DFT results

Formula	Symmetry	Method	Photon-energy span of the optically clear window above the lowest-lying plasmon mode [eV]	Photon-energy span of the hyperbolic band [eV]	Chroma	Lightness index L*	a* value	Color coordinate b*
tetragonal BiO4ThY2	P4/mmm	r²SCAN+rVV10	0.79	1.67	35	42	34	-9
trigonal Al6Au2Pt	P-3m1	r2SCAN	0.00	0.00	59	87	0.00	59